DFT results

scalar-relativistic MP2 predicts that a neutral Ge atom interacting with a neutral Br atom in vacuum (lowest state found, E(AB) − E(A) − E(B)) (remark: not checked against measurements) has an interatomic potential at 1.8 Å of -0.139 eV and an interatomic potential at 2 Å of -2.697 eV.
HSE06 hybrid DFT gives a lithium substitutional on gallium (Li_Ga) in β-gallium(III) oxide (at the Ga site with 4 O neighbors (average distance 1.84 Å), spin moment 1 μB in the -1 charge state and 0 μB in the -2 charge state, with the -2 charge state in a metastable structure) a ΔQ in the one-dimensional configuration coordinate diagram (-1/-2) of 2.41 amu^½ Å and a largest shift in atomic position between the relaxed -1 and -2 charge states of 0.21 Å.
binary-encounter-Bethe (BEB) theory on Hartree-Fock orbitals with an ωB97M-V threshold gives gaseous CH3C≡CH (name: propyne) (remark: not checked against measurements) a rate coefficient for ionization by electron impact (Maxwell–Boltzmann distribution, k_BT_e = 2 eV) of 2e-16 m³/s, a rate coefficient for ionization by electron impact (Maxwell–Boltzmann distribution, k_BT_e = 3 eV) of 1.6e-15 m³/s, a rate coefficient for ionization by electron impact (Maxwell–Boltzmann distribution, k_BT_e = 5 eV) of 9.8e-15 m³/s and a rate coefficient for ionization by electron impact (Maxwell–Boltzmann distribution, k_BT_e = 10 eV) of 4.9e-14 m³/s.
r²SCAN+rVV10 predicts that tricarbonyl(trimethylenemethane)ruthenium adsorbed on a full inhibitor layer of ethanol (bound by EtOH → C2H5O* + ½ H2; 5.4 per nm²) on bare Co(0001) surface (supercell area of 1.47 nm²) (remark: not checked against measurements) has a molecular adsorption energy (negative if bound) of -0.39 eV.
r²SCAN with semicore states predicts that a Zn atom (bonded to 4 O at 1.90 to 2.06 Å) in a-InGaZnO (In:Ga:Zn = 3:1:2) (non-defective cell, melt-quench realization 4) (remark: such values missed their lab check; a learned potential made the glass) has a ⁶⁷Zn NMR quadrupolar coupling parameter C_Q of 34.8 MHz.
optB88-vdW//r²SCAN+rVV10 gives the reaction SiMe3(NMe2) → SiMe3* + NMe2* (SiMe3(NMe2) = (dimethylamino)trimethylsilane) on clean NiSi(010) (Pnma setting, b the shortest axis) (supercell area of 1.13 nm²) (remark: not checked against measurements; the slab has a lower form) a reaction energy from the separated reactants to the adsorbed products of -1.17 eV.
PBE0-D3(BJ)//ωB97X-D3(BJ) predicts that the gas-phase electron-impact dissociative ionization SeO2Cl2 + e⁻ → Cl⁺ + SeO2Cl + 2e⁻ (remark: not checked against measurements) has a thermochemical reaction threshold ΔE(0 K) of 14.97 eV.
rev-vdW-DF2 predicts that cyclo[CH2CH2CH2CH2CH2] adsorbed on Cu(111) (remark: this method missed its lab check on binding energies) has a harmonic-oscillator adsorption free energy at 10 Pa, 200 °C of 0.67 eV, a harmonic-oscillator adsorption free energy at 10 Pa, 300 °C of 0.90 eV and a harmonic-oscillator adsorption free energy at 10 Pa, 400 °C of 1.12 eV.
rev-vdW-DF2//r²SCAN+rVV10 gives the reaction HF(g) → HF(surface, split or whole) on initially bare wurtzite ZnO(10-10), after adsorbing 3.0 HF per nm² (1.34 nm² cell) (remark: not checked against measurements) a mean reaction energy between zero coverage and this coverage of -1.55 eV and a mean reaction energy between 1.5 nm⁻² and this coverage of -1.52 eV.
LAK on r²SCAN geometries predicts that an In atom (neighbours O at 2.10, 2.11, 2.14 and 2.14 Å; nearest metal In at 2.93 Å; 1.91 Å from the defect) at an O vacancy (charge +1; the missing O was bonded to 2 In and 1 Zn; nearest metals In at 1.9 Å, In at 1.9 Å, Zn at 2.9 Å, Zn at 3.4 Å and Ga at 3.6 Å) in a-InGaZnO4 (remark: a learned potential made the glass; this form is never the stable one in HSE06) has an atomic s spin population ρ_s in the PAW sphere of 0.038 electrons, a p-projected spin density integrated over the atomic PAW sphere of 0.083 electrons and an atomic d spin population ρ_d within the PAW radius of 0.013 electrons.
harmonic transition-state theory on RPBE//rev-vdW-DF2 gives C5H6(a) → C5H5(a) + H(a) on CoAl(110) (Al/Co-terminated) a decadic logarithm of the forward rate coefficient in s⁻¹ at 200 °C of 6.5, a decadic logarithm of the forward rate coefficient in s⁻¹ at 300 °C of 7.8, a decadic logarithm of the forward rate coefficient in s⁻¹ at 400 °C of 8.7, a common logarithm of the rate constant of the back reaction in s⁻¹ per site, at 300 °C and unit coverages of 6.1 and a log10 of the probability of reaction per surface impingement from the gas at 300 °C of -4.7.
HSE06 hybrid DFT gives the arsenic-vacancy pair (As_N–V_N) in boron nitride in F-43m (most stable configuration on the diffusion path) (remark: not checked against measurements) a minimum principal component of the elastic dipole tensor, charge state +1, Fermi level at the valence band maximum (positive for expansion) of 12.5 eV, an intermediate principal double-force moment of the defect (elastic dipole, positive = expansive), charge +1, Fermi level at the top of the valence band of 36.1 eV and a most positive principal value of the elastic dipole tensor for charge state +1, Fermi level pinned at the VBM (positive for an expansive defect) of 38.5 eV.
PBEsol on rescaled r²SCAN geometries predicts that a free-standing 1.11 nm thick (111) film of Ir in Fm-3m (5 atomic layers, with 7.8 H atoms/nm² adsorbed in an ordered layer on the top face, 300 K, current along [1-21]) (remark: not checked against measurements) has a ballistic conductance per unit width G/W of 21.5 G₀/nm, a conductance per unit cross-section in the ballistic limit of 1.51 ×10¹⁵ S/m², a Sharvin conductance per unit area relative to the bulk value of 0.744, a conductivity relative to bulk at the same constant relaxation time of 0.565 and a ballistic conductance normalized to the clean-film value in the same crystallographic direction of 0.843.
r2SCAN meta-GGA predicts that Al-substituted SiGe (F-43m, 0.926% Al occupancy on the Si site, 2.2×10²⁰ cm⁻³) (ordered alloy, neutral dopants in a periodic supercell, undoped r2SCAN lattice parameters) (remark: not checked against measurements) has an average linear lattice strain if the cell were allowed to relax of 0.031 %, a dopant lattice expansion coefficient β = (Δa/a)/N of 1.44 Å^3 and a calculated bandgap shift caused solely by the dopants' lattice strain of 0.001 eV.
ωB97X-D3(BJ) predicts that gaseous Nb(NEt2)2⁻ (triplet, anion of: bis(diethylamido)niobium) has a zero-point energy E_ZP of 7.496 eV.
HSE06 hybrid DFT gives wurtzite Al0.75Sc0.25N with In on 2.08% of the cation sites (stress-free, one quasi-random Al35Sc12InN48 cell) a clamped static relative permittivity perpendicular to the c axis of 8.96 and an ε_∥(0) for E ∥ c at fixed strain of 11.82.